{"formula": "Hf(NEt2)4 adsorbed on amorphous SiO2 with 4.1 Si-CH3 per nm²", "case": "coverage 0.34 per nm², intact", "xc": "r2SCAN+rVV10", "remark": "one small patch, and a learned potential made the glass", "minimum nonbonded H(ads)···O(surf) distance [angstrom]": 2.42, "largest change in d(Hf–N) from the free to the adsorbed molecule [angstrom]": 0.037, "largest change in d(C–H) from the free to the adsorbed molecule [angstrom]": -0.010}